Simulation summary

With HSE06 hybrid DFT, we obtain for Ti on Mg's site next to a vacancy of O in MgO (space group Fm-3m) (charge +1, spin 1/2, about C2v symmetry, nucleus: Mg with 5 O at 2.06 to 2.14 Å, 3.0 Å from the atom with the most spin, mean of 2 alike) (remark: the isotropic part lacks core polarization) a ²⁵Mg isotropic hyperfine coupling constant of 1.65 MHz and an axial component b of the ²⁵Mg hyperfine tensor (A∥ = A_iso + 2b) of -0.21 MHz.